DFT results

Within r2SCAN+rVV10, a monolayer of HfSe2 atop a polar In2S3 monolayer isostructural with α-In2Se3 (1×1 on 1×1 cells, the polar layer strained to fit) (remark: not checked against measurements) is found to have a magnitude of the dipole-induced potential step across an isolated α-In2Se3-type In2S3 layer on this lattice of 1.683 V.